Crystal & Space group & Method & Heat of formation [eV/atom] \\
\hline
Hg$_{3}$Cd$_{5}$S$_{8}$ & R3m & DFT (PBEsol) & -0.48 \\
Bi2STeSe & #10 & rVV10 & -0.38 \\